According to r²SCAN, Y$_{2}$Sc$_{4}$InGaC$_{2}$ (I4/mmm, no. 139) has a ΔH$_{mix}$ relative to YSc$_{2}$InC (P4/mmm) and YSc$_{2}$GaC (P4/mmm) of 3.416 meV atom⁻¹, a VRH Poisson's ratio of 0.172, a longitudinal sound velocity v$_{l}$ (polycrystalline) of 6.597 km/s, an aggregate shear-wave velocity V$_{S}$ of 4.151 km/s and a θ$_{D}$^el of 501.2 K.